1. SiH3 adsorbed on Si-terminated tetragonal WSi2(112): rev-vdW-DF2 (remark: some starts fell apart, so it may be short-lived) shortest bond from adsorbate Si to surface Si 2.35 angstrom, Si-H bond length of the adsorbed species 1.50 angstrom
2. (NH2 + H)/AlN(10-10) at full coverage (one NH2 atop each surface Al, one H atop each surface N), band of the antisymmetric C-H stretch of CH3 bonded to N (the higher in wavenumber of 2 such; 2 modes per cell) at the reacting site after the step N-H* + Hf(NEtMe)4 → N-Hf(NEtMe)3* + HNEtMe, 0.9 nm² cell: r2SCAN+rVV10 (remark: not checked against measurements; noisy force constants; the product may have lower forms) IIR per cell (E ⊥ surface) 2.0 km/mol